S_Ge at the a-Ti0.33(Si,Ge)0.67/Si0.5Ge0.5 interface (layer 1, site 4, neighbors: 2 Ti + 2 Ge + 1 Si, sample 2) was studied in PET-MAD (a learned potential, unrelaxed), where its segregation energy ΔE_seg vs. bulk equals -1.27 eV.